{"compound": "tetragonal Sn₂HfO₄", "space_group": "#135", "method": "r2SCAN+rVV10", "magnetic moment per atom [μ_B/atom]": 0.00}
{"compound": "orthorhombic HgAsP", "space_group": "#33", "method": "r2SCANh", "magnetic moment per atom [μ_B/atom]": 0.00}